Copper incorporated on the cobalt sublattice (next to 6 Co, 3 Rh and 3 Ru) in Co4Rh3Ru5 (space group P3m1) (x_Cu = 6.25%) was studied in DFT (PBEsol), where its near-Fermi-level density of states (DOS, window half-width ≈ 0.4 eV) equals 1.088 states/eV per atom, its DOS spin polarization near E_F equals -11.06 %, its net spin magnetization integrated over the cell equals 21.85 Bohr magnetons and its maximum local spin moment equals 1.710 Bohr magnetons.
Within DFT (PBEsol), titanium incorporated on the manganese sublattice in a sheet of AsMnSe4 (x_Ti = 16.7%) is found to have a near-Fermi-level density of states (DOS, window half-width ≈ 0.4 eV) of 0.349 states/eV per atom, a DOS spin polarization near E_F of 2.91 %, a net spin magnetization integrated over the cell of 11.03 Bohr magnetons and a maximum local spin moment of 2.578 Bohr magnetons.
Within rev-vdW-DF2, yttrium incorporated on the barium sublattice in AgAuBaMg2 (space group I4mm) (substituted fraction x = 1/5) is found to have a near-Fermi-level density of states (DOS, window half-width ≈ 0.4 eV) of 0.517 states/eV per atom.
Within r2SCAN meta-GGA, bismuth incorporated on the gallium sublattice in CoGaMn2 (space group F-43m) (substituted fraction x = 1/8) (remark: doubtful: the run may have ended in a false, metastable or unconverged electronic or spin state) is found to have a near-Fermi-level density of states (DOS, window half-width ≈ 0.4 eV) of 0.370 states/eV per atom, a DOS spin polarization near E_F of 11.56 %, a net spin magnetization integrated over the cell of 66 Bohr magnetons and a maximum local spin moment of 3.734 Bohr magnetons.
Within HSE06 hybrid DFT, scandium incorporated on the titanium sublattice (next to 3 In, 8 Pd and 3 Ti) in InPd3Ti2 (space group P-3m1) (substituted fraction x = 1/12) is found to have a near-Fermi-level density of states (DOS, window half-width ≈ 0.4 eV) of 0.579 states/eV per atom.
Within HSE06 hybrid DFT, a neutral vacancy on the titanium sublattice in InPt9Ti2 (space group P4/mmm) (supercell size: 24 atoms) is found to have a near-Fermi-level density of states (DOS, window half-width ≈ 0.4 eV) of 0.515 states/eV per atom.
Within MS1, a neutral vacancy on the niobium sublattice in NbNiSn (space group F-43m) (supercell size: 24 atoms) is found to have a near-Fermi-level density of states (DOS, window half-width ≈ 0.4 eV) of 0.644 states/eV per atom.
Within r2SCAN meta-GGA, a neutral Ta vacancy in ScTaC2 (space group Pmmn) (32-atom cell) is found to have a near-Fermi-level density of states (DOS, window half-width ≈ 0.4 eV) of 0.285 states/eV per atom.
Zinc incorporated on the platinum sublattice in Pt2Rh2Ti3 (space group C2/m) (substituted fraction x = 1/8) was studied in HISS, where its near-Fermi-level density of states (DOS, window half-width ≈ 0.4 eV) equals 0.428 states/eV per atom.
Within rVV10, tin incorporated on the bismuth sublattice (site 2 of 2) in Bi3Se4 (space group R-3m) (substituted fraction x = 1/12) is found to have a near-Fermi-level density of states (DOS, window half-width ≈ 0.4 eV) of 0.362 states/eV per atom.
Within AM05, CuIrMg4 (space group P4/mmm) is found to have a near-Fermi-level density of states (DOS, window half-width ≈ 0.4 eV) of 0.296 states/eV per atom.
Lead incorporated on the aluminum sublattice in AlCN2Ti4 (space group P63/mmc) (x_Pb = 12.5%) was studied in OFR2, where its near-Fermi-level density of states (DOS, window half-width ≈ 0.4 eV) equals 0.401 states/eV per atom.
Mercury incorporated on the zinc sublattice in MgPd9Zn2 (space group P4/mmm) (substituted fraction x = 1/8) was studied in BEEF-vdW, where its near-Fermi-level density of states (DOS, window half-width ≈ 0.4 eV) equals 0.853 states/eV per atom.
Within DFT (PBEsol), niobium incorporated on the tungsten sublattice (site 2 of 4) in Ni3W4 (space group P1) (substituted fraction x = 1/16) is found to have a near-Fermi-level density of states (DOS, window half-width ≈ 0.4 eV) of 0.916 states/eV per atom.
Within r2SCAN meta-GGA, Hf2TiMo3N6 (space group P1) is found to have a near-Fermi-level density of states (DOS, window half-width ≈ 0.4 eV) of 0.293 states/eV per atom.
Within r2SCAN meta-GGA, iridium incorporated on the ruthenium sublattice in BCaNRu (space group P4/nmm) (x_Ir = 12.5%) is found to have a near-Fermi-level density of states (DOS, window half-width ≈ 0.4 eV) of 0.457 states/eV per atom.
Platinum incorporated on the gold sublattice in AgAuZr2 (space group I4/mmm) (substituted fraction x = 1/8) was studied in r2SCAN+D3(BJ)+SOC, where its near-Fermi-level density of states (DOS, window half-width ≈ 0.4 eV) equals 0.921 states/eV per atom.
Within BEEF-vdW, Au2Sb5Se6Si (space group Cm) (dopants far apart) is found to have a near-Fermi-level density of states (DOS, window half-width ≈ 0.4 eV) of 0.336 states/eV per atom.
Within HSE06 hybrid DFT, HgIr2La2Rh (space group C2/m) is found to have a near-Fermi-level density of states (DOS, window half-width ≈ 0.4 eV) of 0.530 states/eV per atom and a mixing enthalpy with respect to R-3m La2Rh3Hg and R-3m La2Ir3Hg of -0.403 meV/atom.
Within BEEF-vdW, As4Zn (space group P21/c) (remark: doubtful: this method may have relaxed the cell to another structure than the given one) is found to have a near-Fermi-level density of states (DOS, window half-width ≈ 0.4 eV) of 0.088 states/eV per atom.
CuMgSb (space group Pnma) was studied in HSE06 hybrid DFT, where its near-Fermi-level density of states (DOS, window half-width ≈ 0.4 eV) equals 0.083 states/eV per atom.
Within HISS, GaPdPr (space group Pnma) is found to have a near-Fermi-level density of states (DOS, window half-width ≈ 0.4 eV) of 0.405 states/eV per atom, a DOS spin polarization near E_F of 12.32 % and a maximum local spin moment of 2.005 Bohr magnetons.
Within r2SCAN meta-GGA, C substituting for N in antiperovskite Sc3InN (space group Pm-3m) (1 in 8) is found to have a near-Fermi-level density of states (DOS, window half-width ≈ 0.4 eV) of 0.432 states/eV per atom.
Within HSE06 hybrid DFT, a neutral Ti vacancy (site 2 of 3) in Ti3Ta2Al2C3 (space group R3m) (40-atom cell) is found to have a near-Fermi-level density of states (DOS, window half-width ≈ 0.4 eV) of 0.260 states/eV per atom.